Within hybrid DFT (HSE06), the (010) Mg$_3$Se$_2$Te surface [Cc, No. 9] (6.5-Å-thick slab) is found to have an ionization potential of 6.35 eV.